Simulation summary

* CsGaHg2Te4(001) [I222], d_slab = 14.1 Å: rMS-RPBEl electron affinity 3.55 eV
* Al2MnO8W(010) [Cmmm], d_slab = 9.7 Å: r2SCAN+rVV10 electron affinity 6.27 eV
* CdMgSe2(010) [Cm], d_slab = 10.6 Å: HISS+SOC electron affinity 3.65 eV
* Re2SSeTe2 [P-1], sheet, 2-layer: r²SCAN electron affinity 4.08 eV